{"compound": "a-SiO2 slab with 4.1 surface OH per nm²", "system": "(cyclopentadienyl)tris(dimethylamido)hafnium adsorbed on a full inhibitor layer of pivalic acid (bound by tBuCOOH + OH* → C5H9O2* + H2O; 2.8 per nm²), cell footprint 1.45 nm²", "method": "transition-state theory on HSE06-D3(BJ)//r2SCAN+rVV10", "remark": "not checked against measurements; one patch of a glass that a learned potential made; the slab has a lower form; with estimated vibrations", "Arrhenius activation energy of molecular desorption (250 °C) [eV]": 0.83, "log10 of the rate constant of molecular desorption in s⁻¹ (150 °C)": 9.2, "log10 of the rate constant of molecular desorption in s⁻¹ (250 °C)": 11.1, "log10 of the rate constant of molecular desorption in s⁻¹ (350 °C)": 12.4}
{"compound": "the reaction cyclo[C(C)CCHCHCHCH]* → cyclo[C(C)CCCHCHCH]* + H* on Ru(10-15)", "method": "RPBE//rev-vdW-DF2", "activation barrier from the adsorbed reactant [eV]": 1.25}
{"compound": "gas-phase reaction AuMe3(C2H4) → AuMe3 + C2H4", "method": "a collision-limit estimate on CCSD(T)//PBE0-D3(BJ)", "remark": "not checked against measurements; at the collision or kT/h limit", "log10 of an upper bound on the high-pressure rate constant in s⁻¹ (400 °C)": 13.1}
{"compound": "beta-Ga2O3", "system": "substitutional silicon on the gallium site adjacent to interstitial oxygen (Si_Ga–O_i), charge 0, spin 1/2, on the Ga site with 4 O at a mean 1.84 Å, about C1 symmetry, nucleus: O with 1 Si at 1.76 Å, 2 Ga at 1.92 to 2.02 Å and 1 O at 2.01 Å, 2.01 Å from the atom with the most spin", "method": "DD-PBE0 on HSE06 geometries", "remark": "this charge is never the stable one", "isotropic ¹⁷O hyperfine coupling a [MHz]": -59.4, "axial ¹⁷O hyperfine coupling b (A∥ = a + 2b) [MHz]": -44.1, "net spin on the atom (in its Voronoi cell) [electrons]": 0.243}
{"compound": "In-Ga-O in the amorphous phase (In:Ga at. ratio 1:1)", "system": "O atom (neighbours Ga at 1.89 Å (which has 5 O), In at 2.13 Å (5 O), In at 2.14 Å (6 O)), quenched structure 4, no defects, broadening of 1 eV, energy axis shifted so the ZnO peak matches experiment", "method": "r2SCAN with a full core hole", "remark": "such values missed their lab check; a learned potential made the glass", "onset of the O K-edge absorption (where the cross-section reaches 0.25 Mb) [eV]": 531.43, "centroid of the O K-edge absorption (over 528 to 548 eV) [eV]": 538.46, "peak energy of the O K-edge absorption (1st of 3 peaks) [eV]": 533.4, "peak energy of the O K-edge absorption (2nd of 3 peaks) [eV]": 535.6, "peak energy of the O K-edge absorption (3rd of 3 peaks) [eV]": 541.6}
{"compound": "bare Ta(110)", "system": "surface Ta atom (bonded to 10 Ta, and to 2 Cl and Al of the adsorbate; 0.2 Å above the adsorbate-free surface's top heavy atom) beside reacted AlCl3 (split into Al (on Ta) and 3 × Cl (on Ta)), coverage 0.81 per nm²", "method": "r2SCAN+rVV10", "remark": "other products may be lower", "shortest bond length Ta-Ta [Å]": 2.87, "longest bond length Ta-Ta [Å]": 3.44, "bond length Ta-Cl (to the adsorbate) [Å]": 2.63, "bond length Ta-Al (to the adsorbate) [Å]": 3.03}
{"compound": "H2S adsorbed on hydroxylated anatase TiO2(001), with 4.7 terminal OH per nm²", "system": "coverage 0.78 per nm², intact", "method": "r2SCAN+rVV10", "remark": "the real surface's reconstruction is left out", "deformation energy of the surface [eV]": 0.04, "deformation energy of the adsorbate [eV]": 0.00, "interaction energy of the deformed adsorbate and surface [eV]": -0.49, "nonlocal dispersion term of the adsorption energy [eV]": -0.12, "zero-point energy change on adsorption [eV]": 0.06, "highest harmonic wavenumber of the adsorbate [cm-1]": 2684}
{"compound": "cubic BAs", "space_group": "F-43m", "system": "substitutional phosphorus on the boron site (PB), neutral defects, 1 × 10²⁰ cm⁻³, 300 K, RTA", "method": "PBEsol (partly with r2SCAN force constants) + T-matrix and Boltzmann transport", "remark": "the same calculation in r2SCAN missed its lab check; rough, as its electronic state depends on the k-points; the force constants are rough", "phonon frequency (below which 50% of the heat is carried) [THz]": 4.2, "phonon mean free path (below which 50% of the heat is carried) [nm]": 130}
{"compound": "amorphous Ga-Zn oxide (Ga:Zn = 1:5)", "system": "O atom (bonded to 1 Ga and 3 Zn; 3.64 Å from the defect) at interstitial H (charge -1; as H on metal; nearest metals Zn at 1.7 Å, Zn at 2.0 Å, Zn at 2.2 Å, Zn at 3.0 Å and Ga at 3.2 Å)", "method": "LAK on r2SCAN geometries", "remark": "such values missed their lab check; a learned potential made the glass; usually not the lowest form at this charge", "quadrupole coupling C_Q of ¹⁷O [MHz]": 2.69}
{"compound": "W_n (n = 3) on a fluorinated α-Al2O3(0001) slab with 15.3 bridging F per nm²", "system": "prior to any reaction with the substrate", "method": "DFT-PBEsol", "remark": "the same calculation in r2SCAN+rVV10 missed its lab check; the flat form isn't level", "energy of the heaped or upright form less the flat-lying form [eV]": 0.00}
{"compound": "amorphous multicomponent oxide with In, Ga and Zn cations in a mole ratio of 1:1:4", "system": "O atom (bonded to 4 Zn; 3.61 Å from the defect) (the lower in coupling of 2 such) at interstitial H (charge +1; as a hydroxyl; nearest metals Zn at 2.3 Å, Zn at 2.4 Å, Zn at 2.4 Å, Zn at 2.6 Å and Zn at 2.7 Å)", "method": "DFT-r2SCAN", "remark": "such values missed their lab check; a learned potential made the glass; includes a lasting rearrangement of the glass", "quadrupole coupling C_Q of ¹⁷O [MHz]": -1.15, "field-gradient asymmetry η": 0.89}
{"compound": "polar orthorhombic (Pca21) HfO2 with Si on 6.25% of the cation sites, with the dopants filling adjacent cation planes in turn, normal to the polar phase's b axis", "system": "stress-free, Hf30Si2O64 cell", "method": "DFT-r2SCAN", "remark": "not checked against measurements", "lattice constant a [Å]": 5.256, "lattice constant b [Å]": 5.029, "lattice constant c [Å]": 5.051}
{"compound": "amorphous multicomponent oxide with In, Ga and Zn cations in a mole ratio of 1:1:2", "system": "Zn atom (bonded to 4 O; to 5 O without the defect; 2.36 Å from the defect) at an O vacancy holding two H (charge 0; as two H on metals; the missing O was bonded to 1 In, 1 Ga and 2 Zn; nearest metals In at 1.9 Å, Zn at 2.4 Å, Zn at 2.4 Å, Ga at 2.7 Å and Zn at 3.4 Å)", "method": "DFT-r2SCAN", "remark": "such values missed their lab check; a learned potential made the glass; includes a lasting rearrangement of the glass", "quadrupole coupling C_Q of ⁶⁷Zn [MHz]": -22.7, "field-gradient asymmetry η": 0.18}
{"compound": "N2H4 adsorbed on the clean Cu(111) surface", "system": "undissociated, 1.14 molecules/nm²", "method": "rev-vdW-DF2", "remark": "the same calculation in r2SCAN+rVV10 missed its lab check", "adsorption energy (negative if bound) [eV]": -0.80}
{"compound": "N out-diffusion at the Rh(100) surface", "system": "1.7 N/nm², most stable site at 2.15–4.3 Å depth → most stable site at depth ≤ 2.15 Å", "method": "r2SCAN+rVV10 on rescaled rev-vdW-DF2 geometries", "overall barrier (without zero-point energy) [eV]": 1.40}
{"compound": "zinc-blende AlSb", "system": "substitutional cobalt on the aluminum site (CoAl)", "method": "r2SCAN+rVV10 with HSE06 band edges", "remark": "spin-orbit coupling matters here, and is left out; less sure for a partly filled d or f shell; a charge may not be stable; this method missed its lab check", "transition level above valence band (-1/-2) [eV]": 1.66, "transition level below conduction band (-1/-2) [eV]": 0.09}